According to PBE+D3(BJ), an isolated sheet of ordered W0.5Mo0.5S2 in Pmmn (2 layers) has a cleavage energy Ecl of 0.56 J m-2.
At the r2SCAN+D3(BJ) level, an isolated sheet of ordered WS1.5Te0.5 in Pmc2_1 (2 layers) shows a cleavage energy Ecl of 0.52 J m-2.
According to PBE+D3(BJ), an isolated sheet of CdI2-type platinum diselenide (2 layers) has a cleavage energy Ecl of 0.70 J m-2.
At the PBE+D3(BJ) level, an isolated sheet of PbTaPCl in P3m1 (2 layers) shows a cleavage energy Ecl of 0.37 J m-2.